At the GGA-PBEsol level, Rh2CuAl3 (space group P4/mmm) shows a frequency of the lowest Γ-point optical mode (negative values denote imaginary frequencies) of 113.1 1/cm.
At the r²SCAN+D4+SOC level, tetragonal Sr2SbBr (space group #141) (remark: doubtful) shows a CBM effective mass of 0.39 m0.
According to GGA-PBEsol, the neutral Si vacancy (4-fold site) in tetragonal La2Ir4CuSi3 (space group #115) (30-atom cell, from the pure elements) has an energy of formation of 2.58 eV.
According to r²SCAN+SOC, trigonal MoAlN2 (space group #156) has a near-Fermi-level density of states (DOS, window half-width ≈ 0.2 eV) of 0.733 states/eV per atom and a mean carrier speed at the Fermi energy of 2.338 10⁵ m/s.
At the r²SCAN level, a substitutional Hf impurity at the Zr site (site 1 of 2) in hexagonal ZrPdAs (space group #194) (1 in 16) shows a unit cell dimension a of 4.176 Å, a c lattice constant of 14.23 Å, a mean distance between the dopant and its 14 nearest neighbours of 3.109 Å and a lattice volume change on a per-atom basis of -0.178 %.
At the HSE level, orthorhombic Nb6Mo5Cu(001) (space group #71) (13.5 Å film) shows a computed energy band gap of 0.00 eV.
According to GGA-PBEsol, the (11-20) surface of Ga3BN2P2 (space group P3m1) (6.7 Å film) has a computed energy band gap of 1.18 eV.
At the r²SCAN level, monoclinic Ag2GeTe3(010) (space group #9) (6.7 Å film) shows a surface energy per unit area of 0.28 J m⁻².